First-principles data

- MgPtSn (F-43m): GW (G0W0 from PBE) density of states within about 0.2 eV of the Fermi level 0.424 states/eV per atom, mean Fermi velocity 9.766 10⁵ m/s
- MnFe (P4/mmm): PET-OMAD-S (machine-learned potential) volume 10 Å³ per atom
- ordered CdSn0.5Ge0.5P2 (I-4, No. 82): LDA (remark: doubtful: it includes the strain energy of another functional's geometry) formation energy -0.1 eV per atom
- ordered Ge0.25Si0.75O2 (Pmmm, No. 47): PET-OMAD-S (machine-learned potential) (remark: without LO-TO splitting) highest zone-center phonon frequency 902 cm⁻¹